Simulation summary

At the PET-MAD-S 1.6 (machine-learned potential) level, Sn4S5Se2Te [Cm, monoclinic] shows a Hill-averaged shear modulus G_H of 23.63 GPa and a Hill-averaged Young's modulus of 59.72 GPa.
At the PET-OMAD-S (machine-learned potential) level, AgCu2Sn2 [C2/m, monoclinic] shows a Hill-averaged shear modulus G_H of 14.25 GPa and a Hill-averaged Young's modulus of 40.39 GPa.
At the PBE+D3(BJ) level, NbWS3Se [P3m1] shows a Hill-averaged shear modulus G_H of 36.78 GPa, a Hill-averaged Young's modulus of 91.64 GPa, a C11 of 203.3 GPa, a C12 of 52.29 GPa, a C13 of 9.92 GPa and a C33 of 72.60 GPa.
At the PBE+D3(BJ) level, Zn2NCl [P3m1, trigonal] (remark: doubtful) shows a Hill-averaged shear modulus G_H of 16.06 GPa, a Hill-averaged Young's modulus of 43.46 GPa, a C11 of 131.1 GPa, a C12 of 68.94 GPa, a C13 of 13.36 GPa and a C33 of 56.24 GPa.
According to PET-OMAD-S+D3(BJ) (machine-learned potential), Hf3SeS5 [P31m, trigonal] has a Hill-averaged shear modulus G_H of 33.17 GPa, a Hill-averaged Young's modulus of 80.62 GPa, a C11 of 137.6 GPa, a C12 of 26.05 GPa, a C13 of 18.00 GPa and a C33 of 60.06 GPa.
At the EAM (force field) level, Ni2Cu3 [C2/m, monoclinic] shows a Hill-averaged shear modulus G_H of 61.52 GPa and a Hill-averaged Young's modulus of 162.4 GPa.
At the PET-OMat-S+D3(BJ) (machine-learned potential) level, Cd6SeSTe4 [P3, trigonal] shows a Hill-averaged shear modulus G_H of 12.51 GPa, a Hill-averaged Young's modulus of 34.28 GPa, a frequency of the highest optical mode at Γ in the computed cell of 259.4 cm⁻¹, a ΔH_mix relative to Cd3SeTe2 (P31m) and Cd3STe2 (P31m) of -0.654 meV atom⁻¹, a ν_H of 0.370 and a polycrystalline longitudinal sound velocity of 3.285 km s⁻¹.
At the MACE-MPA-0 (machine-learned potential) level, CsRbKScH6 [F-43m, cubic] shows a Hill-averaged shear modulus G_H of 12.16 GPa, a Hill-averaged Young's modulus of 29.63 GPa and a frequency of the highest optical mode at Γ in the computed cell of 1291 cm⁻¹.
According to MACE-MPA-0 (machine-learned potential), Nb2ZrTiO8 [Pm, monoclinic] has a Hill-averaged shear modulus G_H of 57.53 GPa, a Hill-averaged Young's modulus of 151.0 GPa, a frequency of the highest optical mode at Γ in the computed cell of 556.8 cm⁻¹, a ν_H of 0.312, a polycrystalline longitudinal sound velocity of 6.099 km s⁻¹ and a shear sound speed (polycrystalline) of 3.189 km s⁻¹.
According to PBEsol, InAlSb2 [P-4m2, tetragonal] has a Hill-averaged shear modulus G_H of 24.45 GPa, a Hill-averaged Young's modulus of 62.76 GPa, a C11 of 86.17 GPa, a C12 of 22.60 GPa, a C13 of 37.10 GPa and a C33 of 69.34 GPa.
At the r2SCAN+rVV10 level, BN [P-6m2, hexagonal] shows a Hill-averaged shear modulus G_H of 101.5 GPa, a Hill-averaged Young's modulus of 247.1 GPa, a C11 of 931.5 GPa, a C12 of 205.5 GPa, a C13 of -0.96 GPa and a C33 of 38.05 GPa. Experimentally, BN (cubic, F-43m) has a shear modulus of 405 GPa (polycrystal, 298 K). Experimentally, BN (hexagonal, P63/mmc) has a Young's modulus of 84 GPa (ceramic).
At the PET-MAD-S 1.6+D3(BJ) (machine-learned potential) level, Sc4In2GaAlN8 [Cm] shows a Hill-averaged shear modulus G_H of 135.3 GPa, a Hill-averaged Young's modulus of 336.1 GPa, a frequency of the highest optical mode at Γ in the computed cell of 711.2 cm⁻¹, a ΔH_mix relative to Sc4In3AlN8 (Cm) and Sc4Ga3AlN8 (Cm) of 6.565 meV atom⁻¹, a ν_H of 0.242 and a polycrystalline longitudinal sound velocity of 8.199 km s⁻¹.